Task: estimate the r2SCAN result for orthorhombic Ti₃N₂ (Immm).
Answer: magnetic moment per atom 0.0 Bohr magnetons per atom

Task: estimate the r2SCAN+U result for SrCuF4 (I4/mcm).
Answer: density 4.45 g/cm^3 and E_hull (compound itself excluded from the hull) -9 meV per atom